BLYP predicts that In2Ga2P2SbAs in P2 has a frequency of the highest optical mode at Γ in the computed cell of 281.5 cm⁻¹.
MACE-MPA-0 (machine-learned potential) predicts that TaCo2Al3 in P4/mmm has a frequency of the highest optical mode at Γ in the computed cell of 363.6 cm⁻¹.
hybrid DFT (HSE06) gives Mn2Pb in P63/mmc (remark: doubtful) a frequency of the highest optical mode at Γ in the computed cell of 152.5 cm⁻¹.
PET-OMAD-S (machine-learned potential) predicts that Mg4Ga4P3N in I4mm has a frequency of the highest optical mode at Γ in the computed cell of 669.6 cm⁻¹.
SevenNet-0 (machine-learned potential) predicts that CoRu3 in P4/mmm has a frequency of the highest optical mode at Γ in the computed cell of 191.8 cm⁻¹.
SG4 gives cubic YOH in F-43m a frequency of the highest optical mode at Γ in the computed cell of 1078 cm⁻¹.
PET-MAD-S 1.6 (machine-learned potential) gives Zr3Ta6B2C in C2/m a frequency of the highest optical mode at Γ in the computed cell of 730.6 cm⁻¹ and an energy of mixing ΔE_mix (reference states: ZrTa2C and ZrTa2B, both in space group Cmmm) of -5.998 meV per atom.
DFT-PBEsol predicts that Al3GaP4 in Amm2 has a frequency of the highest optical mode at Γ in the computed cell of 457.1 cm⁻¹ and an energy of mixing ΔE_mix (reference states: AlP and GaP, both in space group P42/mnm) of 3.327 meV per atom.
DFT-PBEsol gives Zn2SSe in Cm a frequency of the highest optical mode at Γ in the computed cell of 307.6 cm⁻¹.
PET-OMat-S (machine-learned potential) gives Ti2Pd in Fmmm a frequency of the highest optical mode at Γ in the computed cell of 309.8 cm⁻¹.
DFT-PBEsol predicts that SrSc2O4 in Fd-3m has a frequency of the highest optical mode at Γ in the computed cell of 627.0 cm⁻¹.
EAM (force field) predicts that Cu3Au-type Pt3Ni has a frequency of the highest optical mode at Γ in the computed cell of 203.0 cm⁻¹.
PET-OMAD-S (machine-learned potential) gives TaPt in Pmma a frequency of the highest optical mode at Γ in the computed cell of 198.4 cm⁻¹.
DFT (r2SCAN) gives K4PdPtS4 in Cm a frequency of the highest optical mode at Γ in the computed cell of 351.4 cm⁻¹ and an energy of mixing ΔE_mix (reference states: K2PtS2 and K2PdS2, both in space group Cmc21) of 0.019 meV per atom.
DFT-PBEsol predicts that RbBr in P63/mmc has a frequency of the highest optical mode at Γ in the computed cell of 97.19 cm⁻¹.
DFT (r2SCAN) predicts that NaAlSnPbO6 in R3 has a frequency of the highest optical mode at Γ in the computed cell of 687.2 cm⁻¹ and an energy of mixing ΔE_mix (reference states: NaAlPb2O6 and NaAlSn2O6, both in space group R3) of -7.295 meV per atom.
hybrid DFT (HSE06) predicts that Ca6SeS4 in C2/m has a frequency of the highest optical mode at Γ in the computed cell of 263.9 cm⁻¹ and an energy of mixing ΔE_mix (reference states: Ca6S5 and Ca6Se5, both in space group C2/m) of 4.262 meV per atom.
DFT-PBEsol predicts that HfAuGa in F-43m has a frequency of the highest optical mode at Γ in the computed cell of 192.4 cm⁻¹.
HISS predicts that In2BiSb in P-4m2 has a frequency of the highest optical mode at Γ in the computed cell of 175.7 cm⁻¹ and an energy of mixing ΔE_mix (reference states: InSb and InBi, both in space group F-43m) of 5.754 meV per atom.
HSE06+D3 predicts that CuAuC8N6 in Cm has a frequency of the highest optical mode at Γ in the computed cell of 2396 cm⁻¹.
hybrid DFT (HSE06) predicts that MgK2ZnH2F4 in I4/mmm has a frequency of the highest optical mode at Γ in the computed cell of 1728 cm⁻¹.
DFT-PBEsol predicts that Zn2Cd2SeTe3 in Amm2 has a frequency of the highest optical mode at Γ in the computed cell of 186.1 cm⁻¹.
hybrid DFT (HSE06) gives Ba4B2O6BrCl in P3m1 a frequency of the highest optical mode at Γ in the computed cell of 1235 cm⁻¹ and an energy of mixing ΔE_mix (reference states: Ba2BO3Br and Ba2BO3Cl, both in space group P-3m1) of 1.748 meV per atom.
SevenNet-l3i5+D3(BJ) (machine-learned potential) predicts that Ti2S4Br3Cl in P1 has a frequency of the highest optical mode at Γ in the computed cell of 572.8 cm⁻¹.